According to DFT-PBEsol, the band of the bend of OH bonded to Si (mixed with the Si-O stretch of OH bonded to Si; the lower in wavenumber of 2 such; 3 modes per cell) at the reacting site after the step O-H* + Hf(OiPr)4 → O-Hf(OiPr)3* + iPrOH on hydroxylated α-cristobalite SiO₂(101) (single silanols, 4.9 OH/nm²) (cell covering 1.6 square nanometres) (remark: not checked against measurements; another conformer than in r2SCAN+rVV10; the product may have lower forms; rough, from few k-points) has an in-plane IR intensity per cell (x + y) of 170 km/mol.